Computed values

Within r2SCAN, BaPb₅HfO₈ in Immm is found to have a hole mass (harmonic mean over directions) of 0.403 m_e.
PbMn₂Cl₆ in P-31m was studied in r²SCAN+rVV10 (remark: doubtful), where its hole mass (harmonic mean over directions) equals 1.593 m_e.
KGeVCl6 in P312 was studied in TASK (remark: doubtful: the gap is so narrow that the bands may be inverted), where its hole mass (harmonic mean over directions) equals 3.301 m_e.
Sr₄Ti₂MoRuO₁₂ in I4/mmm was studied in PBEsol (remark: doubtful), where its hole mass (harmonic mean over directions) equals 3.050 m_e.
Within r²SCAN+D3(BJ), SrYCuS₃ in P2₁/m (remark: doubtful) is found to have a hole mass (harmonic mean over directions) of 1.153 m_e.
Within r²SCAN+rVV10, Tl2ZrSe3 in P21/m is found to have a hole mass (harmonic mean over directions) of 0.335 m_e.
Within LDA, CsRbO in R3m (remark: doubtful) is found to have a hole mass (harmonic mean over directions) of 5.310 m_e.
Within rVV10, a sheet of HfSn3S5Se3 in Pm (2 layers) (remark: doubtful: the gap is so narrow that the bands may be inverted) is found to have a hole mass (harmonic mean over directions) of 0.318 m_e.
Within r2SCAN, ZnCdSiF8 in Cm (remark: doubtful) is found to have a hole mass (harmonic mean over directions) of 3.705 m_e.
Within r2SCAN, BiSO₃F in P2₁/m (remark: doubtful) is found to have a hole mass (harmonic mean over directions) of 1.703 m_e.
Within rev-vdW-DF2, MgSnSi2O6 in R3 is found to have a hole mass (harmonic mean over directions) of 1.153 m_e.
Ni3CdO7 in R-3 was studied in PBEsol, where its hole mass (harmonic mean over directions) equals 7.228 m_e.
MgCd₂STeSe in C2/c was studied in TASK (remark: doubtful), where its hole mass (harmonic mean over directions) equals 0.432 m_e.
Within LDA, Sc₂CrH₆ in Fm-3m is found to have a hole mass (harmonic mean over directions) of 3.287 m_e.
Y₂TaNbN₄O₂ in C2 was studied in PBEsol, where its hole mass (harmonic mean over directions) equals 1.562 m_e, its shear modulus (Hill average) equals 90.35 GPa, its Young's modulus (Hill average) equals 237.2 GPa, its highest zone-centre vibration of the computed cell equals 896.5 cm⁻¹, its energy of mixing from YTaN2O and YNbN2O in the Ima2 structure equals 1.081 meV/atom and its Poisson's ratio (Hill average) equals 0.313.
BeZn₂S₃ in Imm2 was studied in LDA, where its hole mass (harmonic mean over directions) equals 0.440 m_e.
Within r²SCAN+rVV10, lithium platinate in C2/m (remark: doubtful) is found to have a hole mass (harmonic mean over directions) of 4.056 m_e.
ZnCd4SeSTe3 in Cm was studied in PBEsol (remark: doubtful: the gap is so narrow that the bands may be inverted), where its hole mass (harmonic mean over directions) equals 0.411 m_e.
lutetium tantalate in I4₁/a was studied in revTPSS, where its hole mass (harmonic mean over directions) equals 1.933 m_e.
In₂Ga₂TeSe₂S in Pm was studied in PBEsol+D3(BJ), where its hole mass (harmonic mean over directions) equals 0.216 m_e.
Within PBEsol, Ba₂Zr₃O₈ in C2/m (remark: doubtful) is found to have a hole mass (harmonic mean over directions) of 2.612 m_e.
Ag2BiSbF8 in I4/mmm was studied in HSE06, where its hole mass (harmonic mean over directions) equals 1.821 m_e.
SrCuInSeS₂ in Cmc2₁ was studied in PBEsol, where its hole mass (harmonic mean over directions) equals 0.542 m_e and its energy of mixing from SrCuInS3 and SrCuInSe3 in the Cmcm structure equals -4.69 meV/atom.
Within r2SCAN, Y3As2PO12 in C222 (remark: doubtful) is found to have a hole mass (harmonic mean over directions) of 5.798 m_e.
Ga₈P₂As₄BiSb in I-42m was studied in r2SCAN, where its hole mass (harmonic mean over directions) equals 0.081 m_e and its energy of mixing from Ga4PAs2Sb and Ga4PAs2Bi in the P-4m2 structure equals 0.679 meV/atom.
Within r²SCAN+D3(BJ), YClBr₂ in C2/m is found to have a hole mass (harmonic mean over directions) of 1.487 m_e.
ordered Ba₀.₇₅Sr₀.₂₅O₂ in Immm was studied in SOGGA, where its hole mass (harmonic mean over directions) equals 2.776 m_e.
An atomically thin sheet of ordered GaSe₀.₇₅S₀.₂₅ in C2/m (2 layers) was studied in LDA, where its hole mass (harmonic mean over directions) equals 2.330 m_e.
Al2BP2As in I-4m2 was studied in PBEsol, where its hole mass (harmonic mean over directions) equals 0.288 m_e, its shear modulus (Hill average) equals 53.07 GPa, its Young's modulus (Hill average) equals 134.8 GPa, its elastic constant C11 equals 175.7 GPa and its elastic constant C12 equals 36.57 GPa.
BaSrBi₄O₁₂ in C2/m was studied in r2SCAN (remark: doubtful), where its hole mass (harmonic mean over directions) equals 4.218 m_e.
CdInGaGeN4 in I-4 was studied in BLYP+D3, where its hole mass (harmonic mean over directions) equals 0.142 m_e and its energy of mixing from CdIn2GeN4 and CdGa2GeN4 in the I-42m structure equals -4.885 meV/atom.
Within r2SCAN, Mg3Se2S in Pm (remark: doubtful) is found to have a hole mass (harmonic mean over directions) of 0.693 m_e.